Simulation summary

| Formula | Case | Functional | Remark | Ionic polarization from formal charges [μC/cm²] |
|---|---|---|---|---|
| perovskite superlattice with BaTiO$_3$ and BaZrO$_3$ layered parallel to the (110) plane | 1/1 cation-layer repeat, stress σ = 0, SG P4mm, axes a$_{pc}$ ≤ b$_{pc}$ | DFT (LDA) | not checked against measurements; the cell is polar, so this may be a frozen ferroelectric's response | 16.6 |
| rutile TiO2 with 3 P for Ti and 1 Li for Ti in 16 formula units | lowest arrangement found, stress-free, space group P1, the ideal rutile cell's axes a ≤ b | DFT (LDA) | not checked against measurements; the rutile cell can't hold a distortion that may lower it; the cell is polar, so this may be a frozen ferroelectric's response; undoped rutile TiO2 comes out much too soft; includes local shifts around the defects | 37.3 |
| perovskite-type CaTiO$_3$ in which lead replaces 1 of the calcium atoms in 8 formula units | stress-free, space group Pm, pseudocubic axes a ≤ b ≤ c | r²SCAN+rVV10 | not checked against measurements; the perovskite cell's tilts and polarity may come from its cation order; the cell is polar, so this may be a frozen ferroelectric's response; includes local shifts around the defects | 10.6 |
| perovskite SrHfO3 with 2 Bi for Sr and 1 Sr vacancy in 8 formula units | lowest arrangement found, stress-free, space group Pm, pseudocubic axes a ≤ b ≤ c | DFT (LDA) | not checked against measurements; the cell is polar, so this may be a frozen ferroelectric's response; includes local shifts around the defects | 9.3 |
| anatase TiO$_2$ with 1 Zn_Ti + 1 Zn_i per 16 f.u. | stress-free Pm cell, most stable ordering found, in the frame of the ideal anatase cell with a ≤ b | DFT-PBEsol | not checked against measurements; functionals give different space groups; the cell is polar, so this may be a frozen ferroelectric's response; includes local shifts around the defects | 3.6 |
| anatase-type TiO$_2$ with Ti-site co-doping by 1 Sc and 1 P per 16 formula units | minimum-energy configuration among those examined, symmetry P1, at zero applied stress, ideal anatase axes ordered a ≤ b | DFT-PBEsol | not checked against measurements; the cell is polar, so this may be a frozen ferroelectric's response; includes local shifts around the defects | 8.4 |
| rutile TiO2 with 2 Sc for Ti and 1 O vacancy in 8 formula units | lowest arrangement found, (110) film clamped to the lattice of MoO2, space group Cm, the ideal rutile cell's axes a ≤ b | r²SCAN+rVV10 | not checked against measurements; for one orientation of the dopants; the film keeps a shear from its dopants' order; undoped rutile TiO2 comes out much too soft; includes local shifts around the defects | 4.0 |